Simulation summary

1. pristine Co(0001), surface Co atom (bonded to 9 Co, and to Al of the adsorbate; level with the adsorbate-free surface's top heavy atom; one of 3 alike) beside reacted AlHMe2 (split into CH3Al (on Co), H (on Co) and CH3 (on Co)), θ = 1.19 nm⁻²: PBEsol ΔSCF on r2SCAN+rVV10 geometries (remark: its lab check passed, but had no case like this; other products may be lower; about the mean of a spin-split line) Co 2p3/2 CLS relative to the substrate component -0.13 eV